{"compound": "RbPbBiO3", "space_group": "P21/m", "method": "r2SCAN + SOC", "valence-band spin-splitting energy [meV]": 0.00, "valence-band spin-splitting strength αv [eV Å]": 0.00, "conduction-electron spin splitting [meV]": 0.00, "spin-splitting coefficient αCB [eV Å]": 0.00}
{"compound": "TiNbPt2", "space_group": "P4/mmm, No. 123", "method": "r²SCAN", "compression modulus [GPa]": 229}
{"compound": "Sr2Bi2O2Se3", "space_group": "C2/m, No. 12", "method": "r2SCAN shifted to the HSE06 gap", "n∞": 2.98, "electronic dielectric constant": 8.85, "n at 589 nm": 3.66, "optical anisotropy Δn in the long-wavelength limit": 0.942, "birefringence at 589 nm": 1.705, "threshold energy for direct absorption of 1 per micrometer [eV]": 1.82}
{"compound": "Sr2PdAg3Zn4", "space_group": "P-4m2, No. 115", "method": "r²SCAN", "L* (CIELAB colour)": 90, "colour parameter a*": 1, "CIELAB b* (+ yellow, − blue)": 5, "C*": 6}
{"compound": "Ti3Ni4Ge2Si2", "space_group": "Immm", "method": "r²SCAN", "optical dielectric constant (real part, 633 nm)": 3.6, "Im(ε) at 633 nm": 27}
{"compound": "Sr2Ru2Rh3B4", "space_group": "Fmmm, No. 69", "method": "r²SCAN", "elastic constant C44 [GPa]": 59.5, "elastic constant C55 [GPa]": 76.6, "elastic constant C66 [GPa]": 64.9}
{"compound": "LaScSb", "space_group": "I4/mmm, No. 139", "method": "r2SCAN+rVV10", "mean Bader effective charge QB of La [e]": 1.19, "mean Bader effective charge QB of Sc [e]": 0.86, "mean Bader effective charge QB of Sb [e]": -2.05}
{"compound": "Fe2PdCl8", "space_group": "C2/m, No. 12", "system": "57Fe Mössbauer spectrum", "method": "r2SCAN+rVV10", "Fe isomer shift relative to α-Fe [mm/s]": 0.30, "ΔEQ(Fe) [mm/s]": 1.29, "Fe-site Vzz [×10²¹ V/m²]": 7.12, "asymmetry parameter η of the Fe EFG tensor": 0.75, "spin moment projected onto the Fe atomic sphere [μB]": 3.73}